vdW-DF3-opt2 run on Zn6S5Te (C2, No. 5), (100) facet, thickness t = 17.4 Å finished: ionization potential = 5.8 eV
HISS+SOC run on SnPtS2Se2, neutral S-on-Se antisite (next to 1 Pt and 2 Sn) in a sheet, 36-atom cell (remark: doubtful) finished: ionization potential = 6.4 eV
HSE06@PBE run on CdCl2-type cadmium(II) bromide, 2D form, 3 ML finished: ionization potential = 8.0 eV
WC run on ordered MoSe1.6Te0.4, 2D form finished: ionization potential = 5.3 eV
HSE06 run on CoC4N2H4Cl2, P_C defect in a sheet, 1 of 8 replaced (remark: doubtful: the run may have ended in a false, metastable or unconverged electronic or spin state) finished: ionization potential = 5.9 eV
optB88-vdW run on SiGe (C2/m), (001) surface, 13.4 Å film, hydrogen-capped (remark: doubtful: the cell's symmetry or starting geometry may have kept it from a lower structure) finished: ionization potential = 4.9 eV
PBEsol run on In2ScN3 (Immm, No. 71), (010) facet, thickness t = 4.6 Å finished: ionization potential = 4.3 eV
AM05 run on ordered Ge0.5Si0.5O2 (P2_1/c, No. 14), (001) facet, thickness t = 4.7 Å finished: ionization potential = 7.8 eV
HISS+SOC run on Mg2TaN3 (C2/m), (010) surface, 13.9 Å film finished: ionization potential = 5.3 eV
PBEsol run on CaSb2F12, neutral F vacancy (site 1 of 6) in a sheet, 30-atom cell (remark: doubtful) finished: ionization potential = 7.9 eV
PBEsol run on ordered Cd0.8Zn0.2O (R3m, No. 160), (11-20) facet, thickness t = 5.2 Å finished: ionization potential = 5.6 eV
PBEsol run on MnTiO4 (P2/c, No. 13), (001) facet, thickness t = 9.7 Å (remark: not the ground state) finished: ionization potential = 6.2 eV
HSE06 run on Pb4S2SeTe (R-3m, No. 166), (10-10) facet, thickness t = 5.0 Å finished: ionization potential = 5.2 eV
HSE06 run on CoScCs2Br6 (P-3m1, No. 164), (10-10) facet, thickness t = 6.6 Å finished: ionization potential = 4.1 eV
r2SCAN run on CdGeN2, (010) film, about 14 Å thick (on the ordered crystal's own axes), with Zn for the outermost Cd finished: ionization potential = 6.3 eV
r2SCAN+rVV10 run on MgSnAt4 (C2/m), sheet, 2 layers finished: ionization potential = 5.3 eV